DFT results

| Compound | Space group | System | Functional | Remark | Result |
|---|---|---|---|---|---|
| Ni2SnP | No. 62 | r2SCAN-relaxed structure, b < c < a | PBEsol + Boltzmann transport with a constant relaxation time | the same calculation in r2SCAN missed its lab check on Hall coefficients for a constant mean free path; so anisotropic that a polycrystal's value can lie far from the mean | ordinary Hall coefficient for B ∥ a and ω_cτ ≪ 1 at 295 K (R_H < 0 for electrons) 3.21 ×10⁻¹⁰ m³/C; ordinary Hall effect (OHE) coefficient in a weak b-axis magnetic field at 295 K (negative for electrons) -0.725 ×10⁻¹⁰ m³/C; ordinary part of the weak-field Hall coefficient at 295 K for H//c (R_H < 0 if electron-like) 1.69 ×10⁻¹⁰ m³/C; orientationally averaged weak-field ordinary Hall coefficient at 295 K 1.39 ×10⁻¹⁰ m³/C |
| Li2Pd3B | P4332 | r2SCAN structure | r²SCAN with spin–orbit coupling + Boltzmann transport with a constant mean free path | the same calculation in r2SCAN missed its lab check | ordinary low-field Hall coefficient R_H at 295 K (negative for electrons) -6.43 ×10⁻¹⁰ m³/C |
| γ-TiAl | No. 123 | r2SCAN-relaxed structure | r²SCAN + Boltzmann transport with a constant relaxation time | this method missed its lab check on Hall coefficients for a constant mean free path; a component's sign depends on the scattering that is assumed | ordinary Hall coefficient for B ∥ a and ω_cτ ≪ 1 at 295 K (R_H < 0 for electrons) -1.18 ×10⁻¹⁰ m³/C; ordinary part of the weak-field Hall coefficient at 295 K for H//c (R_H < 0 if electron-like) -0.509 ×10⁻¹⁰ m³/C; orientationally averaged weak-field ordinary Hall coefficient at 295 K -0.954 ×10⁻¹⁰ m³/C |
| Zr5RuSb3 | No. 193 | r2SCAN-relaxed structure | r²SCAN with spin–orbit coupling + Boltzmann transport with a constant relaxation time | the same calculation in r2SCAN missed its lab check on Hall coefficients for a constant mean free path; the mean Hall coefficient's sign depends on the scattering that is assumed | ordinary Hall coefficient for B ∥ a and ω_cτ ≪ 1 at 295 K (R_H < 0 for electrons) 5.20 ×10⁻¹⁰ m³/C; ordinary part of the weak-field Hall coefficient at 295 K for H//c (R_H < 0 if electron-like) -14.7 ×10⁻¹⁰ m³/C; orientationally averaged weak-field ordinary Hall coefficient at 295 K -1.45 ×10⁻¹⁰ m³/C |
| BaIr2B2 | I4/mmm | r2SCAN structure | HSE06 + Boltzmann transport with a constant mean free path | the same calculation in r2SCAN missed its lab check | ordinary Hall coefficient for B ∥ a and ω_cτ ≪ 1 at 295 K (R_H < 0 for electrons) -13.1 ×10⁻¹⁰ m³/C; ordinary part of the weak-field Hall coefficient at 295 K for H//c (R_H < 0 if electron-like) 14.4 ×10⁻¹⁰ m³/C; orientationally averaged weak-field ordinary Hall coefficient at 295 K -3.92 ×10⁻¹⁰ m³/C |
| Zr2TlC MAX phase | - | r2SCAN-relaxed structure | r²SCAN with spin–orbit coupling + Boltzmann transport with a constant mean free path | the same calculation in r2SCAN missed its lab check; so anisotropic that a polycrystal's value can lie far from the mean | ordinary Hall coefficient for B ∥ a and ω_cτ ≪ 1 at 295 K (R_H < 0 for electrons) 17.6 ×10⁻¹⁰ m³/C; ordinary part of the weak-field Hall coefficient at 295 K for H//c (R_H < 0 if electron-like) 4.71 ×10⁻¹⁰ m³/C; orientationally averaged weak-field ordinary Hall coefficient at 295 K 13.3 ×10⁻¹⁰ m³/C |
| AgInSe2 | No. 166 | r2SCAN-relaxed structure | PBEsol + Boltzmann transport with a constant mean free path | the same calculation in r2SCAN missed its lab check; it has a gap, or nearly one, in some functional, so may be no metal; the lattice has imaginary phonons at 295 K in one or more functionals; the mean Hall coefficient's sign depends on the scattering that is assumed | ordinary Hall coefficient for B ∥ a and ω_cτ ≪ 1 at 295 K (R_H < 0 for electrons) 10.7 ×10⁻¹⁰ m³/C; ordinary part of the weak-field Hall coefficient at 295 K for H//c (R_H < 0 if electron-like) 11.4 ×10⁻¹⁰ m³/C; orientationally averaged weak-field ordinary Hall coefficient at 295 K 10.9 ×10⁻¹⁰ m³/C |
| LaRu2Al2B | No. 123 | r2SCAN-relaxed structure | r²SCAN + Boltzmann transport with a constant relaxation time | this method missed its lab check on Hall coefficients for a constant mean free path | ordinary Hall coefficient for B ∥ a and ω_cτ ≪ 1 at 295 K (R_H < 0 for electrons) 8.33 ×10⁻¹⁰ m³/C; ordinary part of the weak-field Hall coefficient at 295 K for H//c (R_H < 0 if electron-like) 2.15 ×10⁻¹⁰ m³/C; orientationally averaged weak-field ordinary Hall coefficient at 295 K 6.27 ×10⁻¹⁰ m³/C |
| Hf3Si2 | P4/mbm | r2SCAN structure | HSE06 + Boltzmann transport with a constant relaxation time | the same calculation in r2SCAN missed its lab check on Hall coefficients for a constant mean free path; a component's sign depends on the scattering that is assumed | ordinary Hall coefficient for B ∥ a and ω_cτ ≪ 1 at 295 K (R_H < 0 for electrons) -1.16 ×10⁻¹⁰ m³/C; ordinary part of the weak-field Hall coefficient at 295 K for H//c (R_H < 0 if electron-like) 3.35 ×10⁻¹⁰ m³/C; orientationally averaged weak-field ordinary Hall coefficient at 295 K 0.346 ×10⁻¹⁰ m³/C |
| Heusler MgNi2In | No. 225 | r2SCAN-relaxed structure | HSE06 + Boltzmann transport with a constant relaxation time | the same calculation in r2SCAN missed its lab check on Hall coefficients for a constant mean free path; the mean Hall coefficient's sign depends on the scattering that is assumed | ordinary low-field Hall coefficient R_H at 295 K (negative for electrons) 0.223 ×10⁻¹⁰ m³/C |
| HfRhSi | No. 62 | structure optimized with r2SCAN, axes chosen so that c > a > b | PBEsol + Boltzmann transport with a constant mean free path | the same calculation in r2SCAN missed its lab check; a component's sign depends on the scattering that is assumed | ordinary Hall coefficient for B ∥ a and ω_cτ ≪ 1 at 295 K (R_H < 0 for electrons) -0.705 ×10⁻¹⁰ m³/C; ordinary Hall effect (OHE) coefficient in a weak b-axis magnetic field at 295 K (negative for electrons) 2.28 ×10⁻¹⁰ m³/C; ordinary part of the weak-field Hall coefficient at 295 K for H//c (R_H < 0 if electron-like) 0.866 ×10⁻¹⁰ m³/C; orientationally averaged weak-field ordinary Hall coefficient at 295 K 0.814 ×10⁻¹⁰ m³/C |
| BaMgSi | No. 129 | r2SCAN-relaxed structure | LAK + Boltzmann transport with a constant relaxation time | the same calculation in r2SCAN missed its lab check on Hall coefficients for a constant mean free path; its Fermi surface is small, so slight doping could change this greatly; the mean Hall coefficient's sign depends on the scattering that is assumed; so anisotropic that a polycrystal's value can lie far from the mean | ordinary Hall coefficient for B ∥ a and ω_cτ ≪ 1 at 295 K (R_H < 0 for electrons) -43.4 ×10⁻¹⁰ m³/C; ordinary part of the weak-field Hall coefficient at 295 K for H//c (R_H < 0 if electron-like) -60.6 ×10⁻¹⁰ m³/C; orientationally averaged weak-field ordinary Hall coefficient at 295 K -49.1 ×10⁻¹⁰ m³/C |